First-principles data

Q: What does PET-MAD-S 1.6 (machine-learned potential) give for Al₄CuAg₂Ir (space group P3m1, No. 156) (uniaxial [112̄0] strain of -1.6%) (remark: without LO-TO splitting)?
A: The highest zone-center phonon is 378 cm⁻¹.

Q: What does r2SCAN give for omega-phase titanium (uniaxial [11̄00] strain of -1.2%) (remark: without LO-TO splitting)?
A: The highest zone-center phonon is 236 cm⁻¹.

Task: estimate the HSE06 result for Sc2NiP (space group Amm2) (remark: without LO-TO splitting).
Answer: highest zone-center phonon 329 cm⁻¹

Task: estimate the MACE-MPA-0 (machine-learned potential) result for HgCd₂Mg₂Se₅ (space group Imm2, No. 44) (remark: without LO-TO splitting).
Answer: highest zone-center phonon 270 cm⁻¹